Simulation summary

Compound  Theory  Interface energy [J/m²]
Pt3Pb/4H-SiC(000-1) stack  r²SCAN  -0.61
AuIn2/6H-SiC(000-1) stack  r²SCAN  1.96
Zr6FeAl2/4H-SiC(000-1) stack  r²SCAN  1.40
MgRh on α-Ga2O3(11-20)  r²SCAN  -0.52
Sm on BP(001)  r²SCAN  -0.34
TiGa3/Ge(110) stack  r²SCAN  0.96
PdGe/InAlP2(001) stack  r²SCAN  0.70
NiAl/diamond(111) stack  r²SCAN  3.88
C49-TiSi2/Si(110) stack, with interfacial F  r²SCAN  -0.01
YB2/ZnO(10-10) stack  r²SCAN  -1.21
TiNi2Ga/SiGe(110) stack  r²SCAN  0.59
ScCu/SiGe(100) stack  r²SCAN  -0.75
VB2 on AlN(0001)  r²SCAN  2.57
CoSi2/Si(100) stack, with interfacial N  r²SCAN  0.98
YGe/c-BN(001) stack  r²SCAN  2.84
LaSi/AlSb(110) stack  r²SCAN  -0.13
Y3Si5/Si(110) stack, with interfacial Sn  r²SCAN  0.99
Pt3Pb on Si(001)  r²SCAN  -3.15
HfN/O-terminated diamond(100) stack  r²SCAN  -4.91
NbO/diamond(110) stack  r²SCAN  3.48
NiAs2/β-Ga2O3(001) stack  r²SCAN  1.53
ZrGe on AlGaN2(000-1)  r²SCAN  1.68
Y/6H-SiC(000-1) stack  r²SCAN  0.68
YIr2/GaAs(110) stack  r²SCAN  0.45